Simulation summary

[r²SCAN+U] CsK2MnO4 (space group No. 121): net magnetic moment μ = 0.00 μB/atom
[PBE] Eu2SiO4 (space group No. 11): net magnetic moment μ = 2.00 μB/atom; vs observed: Eu2SiO4 (orthorhombic, Pnma): saturation moment per atom 1.86 μB (single crystal, 0 K)